| Compound | Space group | System | Functional | Remark | Result |
|---|---|---|---|---|---|
| V2Al | Cmcm, No. 63 | - | r²SCAN+D3(BJ)-ATM | - | density of states within about 0.2 eV of the Fermi level 0.806 states/eV per atom |
| Ba2Sr4N3H3 | C2/m, No. 12 | (010) biaxial strain, ε = +1% | HSE03 | doubtful | hole mass (harmonic mean over directions) 1.808 m_e |